Simulation summary

Task: estimate the LC-ωPBE-D3(BJ)/SMD//B3LYP-D4 with no outer waters result for the aqueous ligand exchange reaction [SiO$_2$(OH)$_2$]²⁻ + C$_7$H$_6$O$_3$ → [SiO(C$_7$H$_4$O$_3$)(OH)$_2$]²⁻ + H$_2$O (ligand, in any protonation state: salicylate) (remark: not checked against measurements, and ωB97M-V/SMD's mean absolute error on binding constants is 9.3 log units).
Answer: log10 of the equilibrium constant at 25 °C 13.4

Q: What does r2SCAN give for Al on Hf's site next to La on Hf's site in monoclinic HfO2 (P21/c) (charge -2) (remark: such values missed their lab check)?
A: The initial-state O 1s binding-energy shift from the perfect crystal (one atom 3.2 Å from the defect's centre, the higher in value of 2 sorts there) is -0.45 eV, the initial-state O 1s binding-energy shift from the perfect crystal (one atom 3.3 Å from the defect's centre) is -0.69 eV, the initial-state O 1s binding-energy shift from the perfect crystal (one atom 3.4 Å from the defect's centre, the lower in value of 2 sorts there) is -1.26 eV, the initial-state O 1s binding-energy shift from the perfect crystal (one atom 3.4 Å from the defect's centre, the higher in value of 2 sorts there) is -0.60 eV, the initial-state O 1s binding-energy shift from the perfect crystal (one atom 3.8 Å from the defect's centre) is -0.37 eV and the initial-state O 1s binding-energy shift from the perfect crystal (one atom 4.0 Å from the defect's centre) is -0.58 eV.

Q: What does RPBE give for a single Fe adatom on bare NiAl(110) (unreacted with the surface) (remark: the same calculation in r2SCAN+rVV10 missed its lab check)?
A: The binding energy against the free atom (positive if bound) is 2.88 eV.

Q: What does HSE06 give for interstitial H near the interface of nitrided SiO2 on Si(110) (0.5 Å into the amorphous SiO2 from interface 1, bonded to 1 N at charge +1, bonded to 1 Si at charge -1) (remark: one site in one model; one charge is only metastable; the H stays a proton, with its electrons on the stack's own atoms; this method missed its lab check)?
A: The transition level above valence band of Si (+1/0) is 1.60 eV, the transition level below conduction band of Si (+1/0) is -0.48 eV, the transition level above valence band of amorphous SiO2 (+1/0) is 5.09 eV and the transition level below conduction band of amorphous SiO2 (+1/0) is 2.38 eV.